First-principles data

- the aqueous reaction H2O2 + SiH2(OH)(SiH3) → H2O + SiH(OH)2(SiH3), undissociated molecules at 1 mol/L in pure water, no explicit solvent: DLPNO-CCSD(T)/CBS//B3LYP-D4 plus ωB97M-V/SMD solvation (remark: checked against only a few measurements) reaction free energy at 25 °C -447.4 kJ mol⁻¹
- GaSb (F-43m), under a constant hydrostatic tension of 2 GPa, in tension along [100], other stresses relaxed, stress and strain counted from the hydrostatic state: RPBE true stress σ at a tensile strain of 30% 8.38 GPa, true stress σ at a tensile strain of 32.5% 8.29 GPa, true stress σ at a tensile strain of 35% 8.06 GPa
- Si(100)-(2×1), with one H on each dimer atom, etch step (*Si)SiBr3 + Br2(g) → *SiBr + SiBr4(g) (Br2 breaking the last Si-Si back bond; once the site has reacted with 2 HBr), 1.18 nm² cell: r2SCAN+rVV10 zero-point energy term in the adsorption energy of the pre-reaction complex 0.01 eV
- wurtzite GaN, (B_Ga + Ca_Ga) complex, charge 0, spin 1/2, about Cs symmetry, nucleus: Ga with 4 N at 1.88 to 1.96 Å, 1.96 Å from the atom with the most spin, mean of 2 alike: HSE06 (remark: the isotropic part lacks core polarization) ⁶⁹Ga isotropic hyperfine coupling -96.7 MHz, axial hyperfine coupling constant b of ⁶⁹Ga (with A∥ = a + 2b) -0.90 MHz